Calculations on HfZr$_5$C$_6$ (C2/m, monoclinic) (temperature: 1600) with PET-MAD yield a spread in axial thermal expansivity (largest minus smallest) from 300 to 1600 K, by molecular dynamics with a foundation-model potential of 0.1 ppm/°C.

Calculations on Zr$_3$NbC$_4$ (R$\bar{3}$m, rhombohedral) (temperature: 1600) with PET-MAD yield a spread in axial thermal expansivity (largest minus smallest) from 300 to 1600 K, by molecular dynamics with a foundation-model potential of 0.2 ppm/°C.